Calculated properties

CoO6RuY2 (P2_1/c) by r2SCAN+U => volume 11.4 Å³/atom